First-principles data

amorphous Ga2O3, Ga atom (neighbours O at 1.82, 1.85, 1.86 and 1.91 Å; nearest metal Ga at 3.01 Å; 4.0 Å from the defect) at an O vacancy holding one H (charge 0; as H on metal; the missing O was bonded to 3 Ga; nearest metals Ga at 1.8 Å, Ga at 2.0 Å, Ga at 2.6 Å, Ga at 2.7 Å and Ga at 3.0 Å) / LAK on r²SCAN geometries (remark: not checked against measurements; a learned potential made the glass; it may ionize in a larger cell; the isotropic part lacks core polarization; this form is never the stable one in HSE06) / isotropic ⁶⁹Ga hyperfine coupling 112 MHz / principal ⁶⁹Ga hyperfine value (smallest in size) 110 MHz / principal ⁶⁹Ga hyperfine value (middle in size) 111 MHz / principal ⁶⁹Ga hyperfine value (largest in size) 114 MHz
low-density a-InGaZnO4 model with ρ = 5.53 g·cm⁻³, Ga atom (neighbours O at 1.83, 1.83, 1.85 and 1.88 Å; nearest metal Zn at 3.06 Å; 3.59 Å from the defect) at interstitial H (charge 0; as H on metal; nearest metals Zn at 1.7 Å, Zn at 1.8 Å, Ga at 3.1 Å, Zn at 3.4 Å and Ga at 3.6 Å) / HSE06 on r²SCAN geometries (remark: a learned potential made the glass; the structure isn't a minimum in HSE06; this method's Ga and In couplings were 30 to 70% too small in two measured radicals; the isotropic part lacks core polarization; this form is never the stable one in HSE06) / isotropic ⁶⁹Ga hyperfine coupling -46.6 MHz / principal ⁶⁹Ga hyperfine value (smallest in size) -45.2 MHz / principal ⁶⁹Ga hyperfine value (middle in size) -46.9 MHz / principal ⁶⁹Ga hyperfine value (largest in size) -47.8 MHz